According to PBE0-D3(BJ), the gas-phase reaction Cd(NMe2)2 → Cd(NMe2) + NMe2 has a Cd-N bond distance to the departing ligand in the reactant complex of 1.996 angstrom, a total Wiberg-Mayer bond order to the dissociating ligand of 0.52, a relaxed force constant of the breaking bond of 247 N/m, a net Bader charge on the leaving group in the reactant of -0.49 e and an electronic dissociation energy with fragments kept at their geometries in the reactant of 222 kJ mol⁻¹.
According to r2SCAN+rVV10, the reaction O-HfCl3* + H2 → O-HfHCl2* + HCl (co-reactant's ligand exchange; following O-H* + HfCl4 → O-HfCl3* + HCl; the grafted Hf is bonded to one O and one OH of the surface) on α-cristobalite SiO$_{2}$(101) with 4.9 single Si-OH groups per nm² (A = 1.63 nm² per surface cell) has a product-state bond length of the newly formed Hf–H bond of 1.84 angstrom.
According to scalar-relativistic r2SCAN, the H–Zn pair (neutral atoms, isolated) (lowest state found, referenced to the free atoms) (remark: not checked against measurements) has a potential energy of interaction with the atoms 0.05 Å apart of 5920.5 eV, a potential energy of interaction with the atoms 0.07 Å apart of 3725.2 eV, a potential energy of interaction with the atoms 0.1 Å apart of 2193.7 eV, a potential energy of interaction with the atoms 0.125 Å apart of 1540.1 eV, a potential energy of interaction with the atoms 0.15 Å apart of 1132.5 eV and a potential energy of interaction with the atoms 0.2 Å apart of 660.1 eV.
According to RPBE at r2SCAN's lattice, Si$_{N}$–Ti$_{Si}$ in beta-Si$_{3}$N$_{4}$ (charge +3, Cs symmetry, local vibrational mode: the 3rd highest of 4, mostly of atoms other than the defect's Si, in a phonon gap) (remark: its lab check passed, but had no case like this) has a harmonic vibrational frequency of 792 1/cm.
At the r2SCAN+rVV10 level, an F atom (bonded to C) of intact adsorbed CF on clean Si-Co-Si trilayer-terminated CoSi$_{2}$(111) (adsorbed at an areal density of 0.91/nm²) (remark: at best metastable, as a reacted form is lower; a bond of the surface opens) shows an internuclear distance of the fluorine-carbon bond of 1.39 angstrom and a height above the topmost non-hydrogen atom of the adsorbate-free surface of 2.2 angstrom.
At the B2GP-PLYP-D3(BJ)//ωB97X-D3(BJ) level, the reaction WF$_{4}$Cl(g) → WF$_{3}$Cl(g) + F(g) (remark: not checked against measurements; a ground state's spin is unsure) shows a bond cleavage energy at 0 K of 4.84 eV.
At the PBEsol level, Mg-doped, O-deficient tetragonal Hf$_{0.5}$Zr$_{0.5}$O$_{2}$ (P42/nmc) with Mg on 3.12% of cation sites and compensating vacancies on 1.56% of O sites (ε$_{xx}$ = ε$_{yy}$ = -2% referred to the polar phase's (111) plane, this phase's own lowest-energy orientation, one SQS realization, Zr$_{16}$Hf$_{15}$MgO$_{63}$) (remark: not checked against measurements; the tetragonal cell is distorted, and is tetragonal only on average) shows a smallest pseudocubic lattice constant of 5.064 angstrom, a median of the three pseudocubic lattice parameters of 5.068 angstrom and a largest of the three pseudocubic cell lengths of 5.197 angstrom.
According to r2SCAN+rVV10//rev-vdW-DF2, N(CH$_{3}$)$_{2}$ transfer from adsorbed Al(N(CH$_{3}$)$_{2}$)Cl to the Al/Rh-terminated RhAl(110) surface leaving adsorbed AlCl (remark: this method puts whole depositions too far uphill) has a ΔE of reaction with adsorbates at infinite separation of 0.41 eV.
At the RPBE//rev-vdW-DF2 level, CH$_{3}$CH$_{2}$CH$_{3}$* → CH$_{3}$CH$_{2}$CH$_{2}$* + H* on the Si-terminated TaSi$_{2}$(10$\bar{1}$2) surface (remark: not checked against measurements) shows a ΔE of reaction with adsorbates at infinite separation of 0.16 eV.
At the rev-vdW-DF2 level, an ethylbenzene adlayer on Ru(10$\bar{1}$1) (1.59 nm² cell, PhEt: ethylbenzene) shows an electron work function at a surface coverage of 2.5 nm⁻² of 3.45 eV and an average QTAIM (Bader) charge per adsorbate at 2.5 nm⁻² of -0.58 e.
According to HSE06-D3//r2SCAN+rVV10, BF3 adsorbed on bare amorphous InGaZnO4 (coverage 0.86 per nm², intact) (remark: not checked against measurements; one small patch, and a learned potential made the glass) has an E$_{slab}$+ads − E$_{slab}$ − E$_{ads}$,free of -1.80 eV.
According to r2SCAN, an O atom (bonded to 3 In and 1 Ga; 2.88 Å from the defect) at an O vacancy holding one H (charge +1; as H on metal; the missing O was bonded to 1 In and 2 Ga; nearest metals Ga at 1.8 Å, In at 2.0 Å, Ga at 2.7 Å, Ga at 3.0 Å and In at 3.2 Å) in amorphous In-Ga oxide (In:Ga = 1:1) (remark: such values missed their lab check; a learned potential made the glass; the sign means little, as η is near 1) has a C_Q(¹⁷O) of 2.46 MHz and a quadrupolar asymmetry parameter η$_{Q}$ of 0.96.
According to ωB97M-V//ωB97X-D3(BJ), the gas-phase dissociation CF3CHFCHF2⁻ (much stretched) → CF3CHF + CHF2⁻ (parent molecule: 1,1,1,2,3,3-hexafluoropropane) (remark: not checked against measurements) has a ΔE$_{diss}$(0 K) of 3.22 eV.
According to r2SCAN+rVV10, the etch step *WCl4 + *Cl → WCl5(g) (the W is an adatom, and takes Cl from the terrace) on W(110) whose terrace holds 3.5 Cl atoms per nm² (surface area of 1.13 nm² per cell) (remark: not checked against measurements) has a forward activation energy, relative to the initial state (IS) of 0.99 eV and a reverse barrier from an intermediate of 0.43 eV.
According to r2SCAN, wurtzite GaN with Ca on 25% of the cation sites and Hf on 25% of the cation sites (stress-free, one quasi-random Ga24Ca12Hf12N48 cell) (remark: the same calculation in HSE06 missed its lab check) has a computed energy gap (counting any defect levels) of 1.71 eV.
At the B2GP-PLYP-D3(BJ)//ωB97X-D3(BJ) level, the gas-phase dissociative ionization e⁻ + SiF3(dmae) → SiF2(dmae) + F⁺ + 2 e⁻ (dmae: 2-dimethylaminoethoxo) (remark: not checked against measurements) shows a 0 K thermochemical threshold energy of 24.17 eV.
According to ωB97M-V/C-PCM//B3LYP-D4, the reaction of SiF$_{3}$-N(SiH$_{3}$)$_{2}$ (Si3N4 cluster model) with two HF in water to break the Si–N bond (microsolvated by 3 additional H2O, c(preassociated etchant) = 1 mol/L, associative path) (remark: this method missed its lab check) has a relative Gibbs energy of the pre-reactive complex (25 °C, separated reactants as zero) of 36.5 kJ mol⁻¹, a relative Gibbs free energy of TS1 (Si-F bond forming and 2 H transfers, 25 °C, separated reactants set to zero) of 51.4 kJ mol⁻¹, a free energy of intermediate 1 (adduct) at 25 °C with respect to the separated reactants of 28.2 kJ mol⁻¹, a Gibbs free energy change from the isolated reactants to the second transition state (hydrogen transfer) at 25 °C of 34.8 kJ mol⁻¹, a relative free energy at 25 °C of the adduct formed as the second intermediate, with the sum of the isolated reactants set to zero of 15.3 kJ mol⁻¹ and a Gibbs energy of the third activated complex (Si-O bond forming) minus the summed Gibbs energies of the individual reactants at 25 °C of 20.7 kJ mol⁻¹.
At the B2GP-PLYP-D3(BJ)//ωB97X-D3(BJ) level, the gas-phase dissociative ionization e⁻ + Mo(iPrCp)2H2 → Mo(iPrCp)H2 + iPrCp⁺ (rearranged) + 2 e⁻ (remark: not checked against measurements) shows a 0 K thermochemical threshold energy of 12.55 eV.
At the r2SCAN+rVV10 level, pseudomorphic hafnium on a bare TiN (100) surface shows an ε$_{∥}$ relative to fcc (100) at the same atomic volume (+ tensile, − compressive) of -5.2 %.
According to ωB97M-V//ωB97X-D3(BJ), the gas-phase DI process e⁻ + Ru(OAc) → Ru + OAc⁺ + 2e⁻ accompanied by isomerization of the fragment ion (remark: not checked against measurements; an atom's spin-orbit lowering may be too small) has a 0 K thermochemical threshold energy of 11.53 eV.
According to PBEsol, the band of the symmetric Si-H stretch of SiH3 bonded to Si (one mode per cell) at the reacting site after the step Si2H6(g) → Si2H5* + H* (at an adatom and the nearest rest atom (bare Si and bare Si)) on clean Si(111)-2×2 with adatoms (1.5 nm² cell) (remark: not checked against measurements; the product may have lower forms) has an IR band intensity per simulation cell (electric field along the surface normal) of 9.2 km/mol.
According to r2SCAN with semicore states, an O atom (bonded to 3 In at 2.05 to 2.15 Å) in amorphous In-Ga-Zn oxide (In:Ga:Zn = 10:1:1) (defect-free, quenched sample 2) (remark: such values missed their lab check; a learned potential made the glass) has a C_Q(¹⁷O) of 4.83 MHz.
According to HSE06+rVV10 on r2SCAN+rVV10 geometries, single Hf atom on suspended single-layer 1H-MoS$_{2}$ with one V_S in the top face (remark: the same calculation in r2SCAN+rVV10 missed its lab check) has a maximum binding energy over all sites, relative to the free atom (positive = bound) of 7.15 eV, a penetration transition-state energy vs. free atom of -1.84 eV, an energy at the global minimum site vs. adatom on the pristine sheet of -4.52 eV and a saddle-point energy for permeation through the sheet, relative to an adatom on the pristine sheet of 0.79 eV.
At the HSE06-D3(BJ) on r2SCAN+rVV10 geometries level, a parallel bilayer of boron phosphide on MoS2 in AbA Bc stacking (sites lettered from the bottom, anions in capitals, strained to a common lattice) (remark: not checked against measurements) shows a potential step (top vacuum minus bottom vacuum) of 179.6 mV.